{"compound": "LiBaLuS3", "space_group": "Cmcm", "method": "DFT-r2SCAN", "quadrupole coupling size (Ba) [MHz]": 12.5, "highest NQR line (Ba) [MHz]": 6.61, "field gradient Vzz (Lu) [×10²¹ V/m²]": 4.27, "field gradient's asymmetry (Lu)": 0.34, "quadrupole coupling size (Lu) [MHz]": 361, "highest NQR line (Lu) [MHz]": 76.4}
{"compound": "monoclinic Cr2Na3O6Sc", "space_group": "C2/m", "method": "r2SCAN+U", "quadrupole coupling size (Cr) [MHz]": 1.35, "highest NQR line (Cr) [MHz]": 0.683}
{"compound": "orthorhombic LiPtZr", "space_group": "Cmcm", "method": "DFT-r2SCAN", "quadrupole coupling size (Zr) [MHz]": 18.4, "highest NQR line (Zr) [MHz]": 5.04}
{"compound": "tetragonal PdTa2Ti", "space_group": "P4mm", "method": "DFT-r2SCAN", "quadrupole coupling size (Pd) [MHz]": 144, "highest NQR line (Pd) [MHz]": 43.1}
{"compound": "orthorhombic Ag10LaSr", "space_group": "Pmmm", "method": "DFT-r2SCAN", "quadrupole coupling size (La) [MHz]": 40.8, "highest NQR line (La) [MHz]": 8.74}
{"compound": "monoclinic As2BaIr2", "space_group": "C2/c", "method": "DFT-r2SCAN", "quadrupole coupling size (As) [MHz]": 54.8, "highest NQR line (As) [MHz]": 29.7}
{"compound": "Gd2NF3", "space_group": "Ibam", "method": "DFT-r2SCAN", "quadrupole coupling size (N) [MHz]": 0.777, "highest NQR line (N) [MHz]": 0.735}
{"compound": "rhombohedral Ge2Se4V", "space_group": "R-3m", "method": "r2SCAN+rVV10", "quadrupole coupling size (V) [MHz]": 5.22, "highest NQR line (V) [MHz]": 1.12}
{"compound": "rhombohedral CuLa2O6Zn", "space_group": "R-3", "method": "DFT-r2SCAN", "quadrupole coupling size (Cu) [MHz]": 1.18, "highest NQR line (Cu) [MHz]": 0.588, "field gradient Vzz (Zn) [×10²¹ V/m²]": 0.69, "field gradient's asymmetry (Zn)": 0.00, "quadrupole coupling size (Zn) [MHz]": 2.03, "highest NQR line (Zn) [MHz]": 0.609}
{"compound": "tetragonal CuPdSb2Sr", "space_group": "P4/nmm", "method": "DFT-r2SCAN", "quadrupole coupling size (Pd) [MHz]": 75.8, "highest NQR line (Pd) [MHz]": 22.7, "field gradient Vzz (Cu) [×10²¹ V/m²]": -0.49, "field gradient's asymmetry (Cu)": 0.00, "quadrupole coupling size (Cu) [MHz]": 2.59, "highest NQR line (Cu) [MHz]": 1.29}
{"compound": "trigonal Hf2PdZn6", "space_group": "P-3m1", "method": "DFT-r2SCAN", "quadrupole coupling size (Pd) [MHz]": 31.2, "highest NQR line (Pd) [MHz]": 9.37, "field gradient Vzz (Zn) [×10²¹ V/m²]": -1.47, "field gradient's asymmetry (Zn)": 0.96, "quadrupole coupling size (Zn) [MHz]": 4.33, "highest NQR line (Zn) [MHz]": 1.15}
{"compound": "monoclinic CrF6MnSb", "space_group": "C2/c", "method": "r2SCAN+U", "quadrupole coupling size (Cr) [MHz]": 10.9, "highest NQR line (Cr) [MHz]": 5.66, "field gradient Vzz (Sb) [×10²¹ V/m²]": -82.3, "field gradient's asymmetry (Sb)": 0.15, "quadrupole coupling size (Sb) [MHz]": 1081, "highest NQR line (Sb) [MHz]": 323}
{"compound": "CaLaFeTiO6", "space_group": "Pc", "method": "r2SCAN+U", "quadrupole coupling size (La) [MHz]": 53.0, "highest NQR line (La) [MHz]": 11.0, "field gradient Vzz (Fe) [×10²¹ V/m²]": 0.45, "field gradient's asymmetry (Fe)": 0.90, "field gradient Vzz (Ti) [×10²¹ V/m²]": 0.49, "field gradient's asymmetry (Ti)": 0.85}
{"compound": "tetragonal GaInPd2Sr", "space_group": "P4/nmm", "method": "DFT-r2SCAN", "quadrupole coupling size (In) [MHz]": 64.7, "highest NQR line (In) [MHz]": 10.8, "field gradient Vzz (Ga) [×10²¹ V/m²]": -3.00, "field gradient's asymmetry (Ga)": 0.00, "quadrupole coupling size (Ga) [MHz]": 12.4, "highest NQR line (Ga) [MHz]": 6.21}
{"compound": "Mg2GaTaN4", "space_group": "Pmn21", "method": "DFT-r2SCAN", "quadrupole coupling size (Ga) [MHz]": 6.81, "highest NQR line (Ga) [MHz]": 3.65, "field gradient Vzz (Ta) [×10²¹ V/m²]": 15.2, "field gradient's asymmetry (Ta)": 0.77, "quadrupole coupling size (Ta) [MHz]": 1165, "highest NQR line (Ta) [MHz]": 234}
{"compound": "orthorhombic Ca2CuSr3", "space_group": "Immm", "method": "DFT-r2SCAN", "quadrupole coupling size (Cu) [MHz]": 5.81, "highest NQR line (Cu) [MHz]": 3.32}